RPBE//rev-vdW-DF2 predicts that ZrCl adsorbed on Al-terminated D023-ZrAl$_3$(110) (remark: the same calculation in rev-vdW-DF2 missed its lab check) has a formation energy (against Zr(s), HCl(g) and H2(g)) of -2.04 eV. PBEsol on r2SCAN geometries gives Nb migration by the vacancy mechanism in MoP (P-6m2) (on Mo's site, paired with a vacancy of Mo) (remark: not checked against measurements; a structure wasn't relaxed in its final electronic state; activation energies built on it missed their lab check) a migration barrier (within the (001) plane) of 4.20 eV, a upper bound on the migration barrier (in all three dimensions) of 5.72 eV and a top of the highest hop in which the guest moves (above the lowest guest-vacancy pair) of 3.99 eV. rev-vdW-DF2 on r2SCAN+rVV10 geometries gives one He atom in glassy In$_2$O$_3$ (at the minimum-energy site of one simulation cell, centre 2.28 Å from the closest atom of the guest-free glass, closest contact He···In = 2.36 Å) (remark: not checked against measurements; a learned potential made the glass) a solution energy (from the free gas, negative if bound) of 0.54 eV. r2SCAN+rVV10 gives the reaction In-O + H2 → In-H + H-O of one molecule with one In-O bond in glassy InGaZnO$_4$ (at the saddle point for a chosen 2.19 Å In–O bond whose attacked In is bonded to 6 O and whose leaving O is bonded to 4 In at 108°, 112° and 139° to it) (remark: a learned potential made the glass; other bonds change too; reducing the cations instead may be far more favourable) an imaginary wavenumber with the rest of the glass held still of 871 cm-1, a distance from the attacked In to the leaving O of 2.42 Å, a distance from the attacked In to the molecule's attacking H of 2.07 Å, a distance from the molecule's attacking H to the transferred H of 1.06 Å and a distance from the leaving O to the transferred H of 1.17 Å. RPBE gives In diffusion along the (11-21)[1-100] symmetric tilt grain boundary in hcp Ru (remark: the same calculation in r2SCAN missed its lab check) a migration barrier of the pair of substitutional In and a vacancy on Ru sites (along [1-100]) of 1.76 eV and a migration barrier of the pair of substitutional In and a vacancy on Ru sites (along [11-2-6]) of 1.78 eV. hybrid DFT (HSE06) gives a Br dopant on a Se site (Br$_\text{Se}$) in clausthalite (PbSe) (using elemental reference phases for the atomic chemical potentials) (remark: not checked against measurements) a formation energy with Fermi level in mid gap of -0.38 eV, a most stable charge with Fermi level in mid gap of 1 e and a formation energy with Fermi level at valence band top (charge +1) of -0.74 eV. RPBE predicts that interstitial B at the (114)[1$\bar{1}$0] symmetric tilt grain boundary in C11b WSi$_2$ (solute concentration at the boundary of 1 atom/0.82 nm²) (remark: not checked against measurements) has a segregation energy from an interstitial site in bulk WSi2 (negative if bound) (most stable site) of -1.79 eV. rev-vdW-DF2 predicts that the band of the antisymmetric Si-O stretch of O bonded to two Si (one mode per cell) at the reacting site before the step O-SiMe3* + AlMe2(OiPr) → O-AlMe(OiPr)* + SiMe4 (earlier: SiMe3(NMe2) binds at O-H and loses NMe2 as HNMe2) on hydroxylated (101) face of α-cristobalite SiO$_2$ with 4.9 OH nm⁻² present as single silanols (simulation cell of 1.6 nm²) (remark: such values missed their lab check in r2SCAN+rVV10) has a harmonic wavenumber of 1042 cm-1. r2SCAN on r2SCAN+rVV10 geometries predicts that a free-standing (010) film of 6 cation layers cut from polar orthorhombic (Pca21) HfO2 (polar axis c, 2×1 cell, bare, doped with 2 Gd for Hf and 1 O vacancy per 53 Å² cell, dopants in the outermost cation layer at the face with the higher vacuum level before doping) (remark: the same calculation in r2SCAN+rVV10 missed its lab check; includes the doped film's leaving its phase with the dopants in the middle) has a segregation energy from the film's middle (negative if favorable) of 0.244 eV per Gd. r2SCAN ΔSCF on r2SCAN+rVV10 geometries predicts that a Br atom (bonded to Si) of intact adsorbed SiBr4 on hydroxylated monoclinic HfO$_2$ ($\bar{1}$11) facet with 2.3 terminal OH and 2.3 μ-OH groups per nm² (0.76 nm⁻² coverage) (remark: its lab check passed, but had no case like this; partly dissociated, with a bond stretched by over 18%; at best metastable, as a reacted form is lower) has a core-level Br 3d5/2 binding energy (from the vacuum level of the adsorbate-free surface, calibrated to one measured line) of 73.83 eV. ωB97M-V//ωB97X-D3(BJ) gives the gas-phase reaction Hf(CH3)2Cp2 + SiH3OSiOSiH3 → Hf(Si(CH3)(OSiH3)2)(CH3)Cp2 (second reactant: a molecular model of a twofold Si, which is a silylene; surface modeled: silica) a Eckart tunneling factor at the highest transition state (100 °C) of 1, a Eckart tunneling factor at the highest transition state (200 °C) of 1, a Eckart tunneling factor at the highest transition state (300 °C) of 1 and a Eckart tunneling factor at the highest transition state (400 °C) of 1. rev-vdW-DF2//r2SCAN+rVV10 predicts that hydroxylated monoclinic ZrO2(001), with 7.5 bridging OH per nm², after adsorbing 3.7 HF per nm² (1.07 nm² cell) has a shift of the vacuum level from the unmodified surface (against the potential deep in the slab) of 0.27 eV. PBE0-D3(BJ) on r2SCAN+rVV10 geometries predicts that the reaction La-O + H2O → La-OH + H-O of one molecule with one La-O bond in glassy La$_2$O$_3$ (for one 2.34 Å La–O linkage taken as typical, its attacked La having 7 bonds to O and its outgoing O bridging 4 La at 96°, 102° and 102° to the linkage) (remark: the same calculation in r2SCAN+rVV10 missed its lab check on reaction energies; a learned potential made the glass; other bonds change too; the search is unsure in glasses with a metal; the attacked bond doesn't fully break; the search may have missed a lower form) has a reaction energy (from the free gas and the empty glass, negative if favourable) of -0.45 eV. DFT (r2SCAN) gives a Ga dangling bond (backed by three N) with Mg in place of the Ga near the interface of Al2SiO5 on GaN(0001) (in the GaN, 0.8 Å away from interface 1 with Al$_2$SiO$_5$, gallium face (0001)) (remark: one site in one model; shallow levels aren't counted) a stable charge across the gap of GaN of 0.00 e. PBEsol on HSE06 geometries gives an O vacancy with added N (charge +5; 1.8 Å into the amorphous Al2O3 from the interface; nearest its centre are N at 0.0 Å, O at 1.2 Å and O at 1.2 Å) in a stack of amorphous Al$_2$O$_3$/amorphous InGaZnO$_4$ heterostructure (remark: atoms' shifts narrowly missed their lab check; one small model of the interface; includes a wider rearrangement of the stack; an unsure alignment; atoms move off their sites) an initial-state O 1s binding-energy shift caused by the defect (one atom 1.2 Å from the defect's centre, the lower in value of 2 sorts there) of 4.07 eV, an initial-state O 1s binding-energy shift caused by the defect (one atom 1.2 Å from the defect's centre, the higher in value of 2 sorts there) of 4.52 eV, an initial-state In 3d binding-energy shift caused by the defect (one atom 2.3 Å from the defect's centre) of 1.17 eV, an initial-state Al 2p binding-energy shift caused by the defect (one atom 2.7 Å from the defect's centre) of 1.56 eV, an initial-state Al 2p binding-energy shift caused by the defect (one atom 2.8 Å from the defect's centre) of 1.00 eV and an initial-state O 1s binding-energy shift caused by the defect (one atom 2.8 Å from the defect's centre) of 1.02 eV. hybrid DFT (HSE06) gives a defect pair of an O dopant on a P site and a vacancy on the Ga sublattice (O$_\text{P}$–V$_\text{Ga}$) in GaP (charge -1, spin 1/2, about C1 symmetry, nucleus: O with 3 Ga at 1.99 Å, part of the defect, 4.23 Å from the atom with the most spin) a principal ¹⁷O hyperfine value (smallest in size) of -0.13 MHz, a principal ¹⁷O hyperfine value (middle in size) of 0.39 MHz, a principal ¹⁷O hyperfine value (largest in size) of 0.59 MHz and a core-polarization part of the isotropic ¹⁷O hyperfine coupling of 0.17 MHz. r2SCAN on HSE06 geometries gives a defect pair of an O dopant on a N site and a S dopant on a N site (O$_\text{N}$–S$_\text{N}$) in AlN (charge +1, spin 1/2, about C1 symmetry, nucleus: O with 4 Al at 1.87 to 2.04 Å, part of the defect, 1.97 Å from the atom with the most spin) (remark: this charge is never the stable one; in a test radical the isotropic part was over 25% off the all-electron value) an isotropic ¹⁷O hyperfine coupling a of -182 MHz and an axial ¹⁷O hyperfine coupling b (A∥ = a + 2b) of -10.6 MHz. ωB97M-V/SMD//B3LYP-D4 with no outer waters gives the reaction of [Ge(H$_2$O)$_4$]²⁺ with C$_6$H$_4$O$_2$²⁻ in water to give [Ge(C$_6$H$_4$O$_2$)(H$_2$O)] and 3 H$_2$O (ligand, in any protonation state: catecholate) (remark: this method missed its lab check; the method's mean absolute error on like measurements is 9.3 log units) a log10 of the binding constant at 25 °C of 52.1 and a standard Gibbs energy of reaction at 25 °C of -297.6 kJ/mol. PBE0-D3(BJ) on r2SCAN+rVV10 geometries predicts that one HF molecule in amorphous SiOₓ with x = 1.75 (modelled as Si40O70) (at one cell's bottleneck, in a ring of 8 Si and 7 O atoms, centred 2.09 Å from the nearest atom of the undisturbed glass, closest contact H to O 1.57 Å) (remark: not checked against measurements; the glass is a bond-switching model; one of the path's saddles is unconfirmed, so the barrier may be too low) has a barrier to permeation (highest point of the easiest path through the glass, relative to the free gas) of 0.30 eV and a barrier to diffusion (highest point of the easiest path through the glass, relative to the lowest site) of 0.71 eV. RPBE on r2SCAN+rVV10 geometries gives ferroelectric orthorhombic (Pca2_1) HfO$_2$(001) sandwiched between short-circuited Si-terminated WSi$_2$(001) electrodes (8 cation planes thick, tetragonal WSi2 strained to fit the film, abrupt single-domain model, polarization counted from cubic fluorite, polarized from bottom to top, with one O moved from the film's outermost layer into the electrode at the top interface, one per 52 Å², neutral cell) (remark: the same calculation in r2SCAN+rVV10 missed its lab check) an energy to move that O into the electrode of 4.51 eV. RPBE//rev-vdW-DF2 gives the reaction ScCp2Cl* + SiH3* → ScCp2* + SiH3Cl* on Sc/Si-terminated ScSi(010) (axes c < a < b) (remark: this method puts whole depositions too far uphill) a reaction energy (each species adsorbed separately) of 1.41 eV. r2SCAN on r2SCAN+rVV10 geometries predicts that a surface Si atom (bonded to H and 3 Si; 1.3 Å below the adsorbate-free surface's top heavy atom) beside reacted acetylacetone (enol) (split into C5H7O2 (on Si) and H (on Si)) on bare Si(111) reconstructed 2×2 with adatoms and rest atoms (0.65 nm⁻² coverage) (remark: the real surface's full reconstruction is left out; other products may be lower) has a Bader charge of Si (ground state) of 0.60 e and a Bader charge of Si (with the core hole, counting its charge) of -0.71 e. PBEsol + Kubo-Greenwood predicts that randomly located boron interstitial defects (B_i) in Al$_3$Sc (Pm$\bar{3}$m) (mean over directions with stationary atoms, 12.0 defects for every 100 sites of the host lattice) (remark: not checked against measurements) has a residual resistivity of 82.5 μΩ cm and a residual resistivity per defect concentration of 6.9 μΩ cm per % of sites. ωB97M-V/C-PCM//B3LYP-D4 predicts that acid hydrolysis of the Zn–Te bond in the ZnTe cluster model Zn(OH)(H$_2$O)$_2$-TeH by aqueous H$_3$O⁺ (3 additional explicit water molecules, 1 M etchant, hydrolysis) (remark: this method missed its lab check; the change with temperature is unreliable; the metal has fewer neighbors than in many solids, so may react far more easily than its film; the metal may hold too few waters; ωB97M-V's barriers on metals are below measured ones) has a log10 of the Eyring rate per bond in s⁻¹ (80 °C, 1 mol/L of etchant) of 6.4 and a log10 of the Eyring rate per bond in s⁻¹ (160 °C, 1 mol/L of etchant) of 7.7. LAK ΔSCF on r2SCAN geometries predicts that an O atom (neighbours Zn at 1.92 Å (which has 4 O), Zn at 2.06 Å (4 O), In at 2.13 Å (5 O), In at 2.37 Å (6 O); 2.03 Å from the defect) at an O vacancy (charge +2; the missing O was bonded to 1 In and 3 Zn; nearest metals Zn at 2.2 Å, In at 2.2 Å, Zn at 2.3 Å, Zn at 2.3 Å and In at 2.8 Å) in amorphous InGaZnO_x (In/Ga/Zn molar ratio 5/1/3) (remark: not checked against measurements; a learned potential made the glass; without the cell's charged background, about 0.2 eV higher per unit of positive charge) has a core-level O 1s binding-energy shift (relative to its element's mean in the defect-free film) of 0.70 eV. hybrid DFT (HSE06) gives an N dangling bond (backed by two Si and one Ga) with added F near the interface of Si3N4 on the polar faces of Al0.25Ga0.75N (1.1 Å into the amorphous Si3N4 from interface 1, the metal face, (0001), of Al0.25Ga0.75N against Si3N4) (remark: one site in one model; the site was built around H, so may be tight; a lower structure may be missing; a nearby site is lower; a lower state of another sort isn't counted; not checked against measurements) a binding energy (positive if bound) relative to a free F atom (charge 0 before and after) of 0.68 eV. PBEsol on HSE06 geometries predicts that interstitial H (charge -1; 0.6 Å into the amorphous SiO2 from the SiO2/HfO2 interface nearest the channel's lower face; nearest its centre are H at 0.0 Å, Hf at 2.0 Å and O at 2.2 Å) in a stack of HfO$_2$/SiO$_2$/Si(110) (remark: atoms' shifts narrowly missed their lab check; one small model of the interface) has an initial-state O 1s binding-energy shift caused by the defect (one atom 2.8 Å from the defect's centre) of -0.55 eV, an initial-state O 1s binding-energy shift caused by the defect (one atom 2.9 Å from the defect's centre) of -0.48 eV, an initial-state O 1s binding-energy shift caused by the defect (mean over 2 atoms 3.1 Å from the defect's centre) of -0.26 eV, an initial-state O 1s binding-energy shift caused by the defect (one atom 3.2 Å from the defect's centre, the lower in value of 2 sorts there) of -0.36 eV, an initial-state O 1s binding-energy shift caused by the defect (one atom 3.2 Å from the defect's centre, the higher in value of 2 sorts there) of -0.26 eV and an initial-state Si 2p binding-energy shift caused by the defect (one atom 3.4 Å from the defect's centre) of -0.39 eV. ωB97M(2) with measured sublimation enthalpies predicts that the reaction MoCp2Cl2(g) + 5/4 NH3(g) → Mo(s) + 7/4 CpH(g) + 5/4 HCN(g) + 2 HCl(g) (remark: the same calculation in ωB97M-V missed its lab check) has a reaction enthalpy at 298 K of 3.22 eV. HSE06 on r2SCAN geometries gives a Zn atom (bonded to 4 O; 3.58 Å from the defect) at an O vacancy (charge +2; the missing O was bonded to 2 In and 2 Zn; nearest metals Zn at 2.1 Å, Zn at 2.5 Å, In at 2.5 Å, Zn at 2.9 Å and In at 2.9 Å) in a-InZnO (In:Zn = 1:3) (remark: such values missed their lab check; a learned potential made the glass; includes a lasting rearrangement of the glass) a quadrupole coupling C_Q of ⁶⁷Zn of 10.6 MHz. DFT-LDA gives Mg-substituted polar orthorhombic Hf$_{0.5}$Zr$_{0.5}$O$_2$ with Mg on 6.25% of cation sites and 3.12% of the O sites vacant to compensate it (film orientation (111), biaxial strain -2%, alloy model: one Hf$_{15}$Zr$_{15}$Mg$_2$O$_{62}$ SQS, domain state: single, tensor axes: 1 = long axis, 3 = P direction from the fluorite reference) (remark: not checked against measurements) a piezoelectric constant e33 of -1.39 C/m², a piezoelectric constant e31 of 0.12 C/m², a piezoelectric constant e32 of -1.20 C/m², a piezoelectric constant e15 of 0.09 C/m² and a piezoelectric constant e24 of 0.84 C/m². hybrid DFT (HSE06) predicts that a Cu interstitial defect (Cu$_\text{i}$) in α-Al$_2$O$_3$ (defect charge +2, spin magnetic moment 1 μ$_B$) has an on-site force constant of Cu (softest direction) of 16.3 eV/Å², an on-site force constant of Cu (intermediate direction) of 21.3 eV/Å² and an on-site force constant of Cu (stiffest direction) of 30.7 eV/Å². LAK ΔSCF on r2SCAN geometries predicts that a Zn atom (neighbours O at 1.92, 1.97, 1.97 and 2.12 Å; nearest metal Ga at 2.79 Å) in a-GaZnO (Ga:Zn = 1:2) (defect-free, melt-quenched sample 6) (remark: not checked against measurements; a learned potential made the glass) has a core-level Zn 2p binding-energy shift (relative to its element's mean in the defect-free film) of -0.09 eV.